RbTbZnTe3 [Cmcm, No. 63]
functional: r2SCAN+rVV10
rms displacement at 298 K (Rb, a): 0.139 Å
rms displacement at 298 K (Rb, b): 0.146 Å
rms displacement at 298 K (Rb, c): 0.203 Å
rms displacement at 298 K (Tb, a): 0.101 Å
rms displacement at 298 K (Tb, b): 0.137 Å
rms displacement at 298 K (Tb, c): 0.109 Å

CuAlHfS4 [Imma, No. 74], holes
functional: r2SCAN + SOC
remark: The undoped crystal's own electrons and holes change the coefficient by 10 μV/K or more up to 10¹⁹ per cm³ at 600 K and up to 10²⁰ at 900 K, and the second set's often at heavier doping and lower temperature too. Those values, of which some even have their sign reversed, hang on the gap, and on giving electrons and holes the same relaxation time. r2SCAN usually makes a gap too narrow. HSE06 gives these bands a gap of 1.08 eV
Seebeck coefficient at 300 K (doping 1e+18 per cm³): 554 μV/K
Seebeck coefficient at 300 K (doping 1e+19 per cm³): 362 μV/K
Seebeck coefficient at 300 K (doping 1e+20 per cm³): 192 μV/K
Seebeck coefficient at 300 K (doping 1e+21 per cm³): 56 μV/K

Sb2Te2S [R-3m, No. 166], electrons
functional: r2SCAN + SOC
remark: The undoped crystal's own electrons and holes change the coefficient by 10 μV/K or more up to 10¹⁸ per cm³ at 300 K, up to 10¹⁹ at 600 K and up to 10¹⁹ at 900 K, and the second set's often at heavier doping and lower temperature too. Those values hang on the gap, and on giving electrons and holes the same relaxation time. r2SCAN usually makes a gap too narrow. HSE06 gives these bands a gap of 0.15 eV
Seebeck coefficient at 300 K (doping 1e+18 per cm³): -154 μV/K
Seebeck coefficient at 300 K (doping 1e+19 per cm³): -95 μV/K
Seebeck coefficient at 300 K (doping 1e+20 per cm³): -53 μV/K

LuWO4Cl [P-1]
functional: DFT-r2SCAN
volume: 16.8 Å³ per atom

stillwellite-type BaBPO5, holes
functional: r2SCAN + SOC
Seebeck coefficient at 300 K (doping 1e+18 per cm³): 616 μV/K
Seebeck coefficient at 300 K (doping 1e+19 per cm³): 418 μV/K
Seebeck coefficient at 300 K (doping 1e+20 per cm³): 231 μV/K
Seebeck coefficient at 300 K (doping 1e+21 per cm³): 81 μV/K

Y2O2Se [P-3m1, No. 164], T/K = 300
functional: DFT-r2SCAN
median free path (heat carriers): 39 nm
median speed (heat carriers): 2.9 km/s
median lifetime (heat carriers): 13 ps

Ag2VO2(AsO4) [P-1, No. 2], holes
functional: r2SCAN + SOC
remark: The undoped crystal's own electrons and holes change the coefficient by 10 μV/K or more up to 10¹⁸ per cm³ at 900 K, and the second set's often at heavier doping and lower temperature too. Those values hang on the gap, and on giving electrons and holes the same relaxation time. r2SCAN usually makes a gap too narrow. HSE06 gives these bands a gap of 2.88 eV; The holes are so heavy that they may hop rather than move in bands, which the calculation assumes
Seebeck coefficient at 600 K (doping 1e+18 per cm³): 800 μV/K
Seebeck coefficient at 600 K (doping 1e+19 per cm³): 601 μV/K
Seebeck coefficient at 600 K (doping 1e+20 per cm³): 403 μV/K
Seebeck coefficient at 600 K (doping 1e+21 per cm³): 205 μV/K

ZnGeAsP [Cc, No. 9]
functional: DFT-r2SCAN
energy above hull: 3 meV/atom
cohesive energy: 3.16 eV/atom
density: 4.79 g/cm³